Calculated properties

H$_{6}$SeSBr$_{2}$ (space group R3m, #160)
functional: rev-vdW-DF2
remark: doubtful
electron effective mass: 0.54 electron masses

anti-ThCr2Si2-type La$_{2}$BiO$_{2}$
functional: DFT (r2SCAN)
formation energy: -2.98 eV per atom

Ba$_{6}$Ni$_{5}$O$_{15}$ (space group R32, #155)
functional: AK13
magnetic moment: 0.08 μB per atom

WPd$_{7}$Pt (space group Imm2, #44)
functional: DFT (r2SCAN)
lattice constant a: 3.930 Å
lattice constant b: 8.272 Å
lattice constant c: 8.284 Å
density: 13.86 g/cm³
mean distance to the nearest neighbour: 2.689 Å